Simulation summary

BaSn₂O₂(OH)₂ (space group P2₁/m, No. 11) by r²SCAN+rVV10 -> Bader volume averaged over Ba sites 25.4 Å³, Bader volume averaged over Sn sites 25.1 Å³, Bader volume averaged over O sites 16.4 Å³, Bader volume averaged over H sites 2.6 Å³
BaAuGe₂ (space group Cmcm, No. 63) by r2SCAN -> formation energy -0.58 eV/atom
In2AlAs3 (space group I-4m2) by GW (G0W0@r²SCAN) -> calculated band gap 1.22 eV
Zn₂In₂O₅ (space group R3m, No. 160) by r2SCAN -> stiffness coefficient c11 235 GPa, stiffness coefficient c12 160 GPa, stiffness coefficient c13 95.8 GPa, stiffness coefficient c33 223 GPa, stiffness coefficient c44 47.4 GPa, stiffness coefficient c14 0.1 GPa